First-principles data

Calculations on V_O near the a-Al₂O₃/a-InGaZn₄O₇ interface (distance to interface 2 = 5.0 Å, in a-InGaZn₄O₇, nearest neighbors 1 × Ga, 3 × In, 1 × Zn) with HSE (remark: one site in one model; shallow levels aren't counted; a lower structure may be missing) yield a lowest-formation-energy charge state with the Fermi level at the valence band edge of amorphous InGaZn₄O₇ of 2 e and a stable charge q with the Fermi energy at the amorphous InGaZn₄O₇ conduction-band edge of 0.00 e.
With r²SCAN, we obtain for a near-interface oxygen vacancy in the a-HfO₂/a-InGaZn₄O₇ stack with 2 La substituted for 2 Hf next to the vacancy (0.2 angstroms inside the HfO₂ (amorphous) from interface 1) (remark: one site in one model; shallow levels aren't counted) a lowest-formation-energy charge state with the Fermi level at the valence band edge of amorphous InGaZn₄O₇ of 2 e and a stable charge q with the Fermi energy at the amorphous InGaZn₄O₇ conduction-band edge of 0.00 e.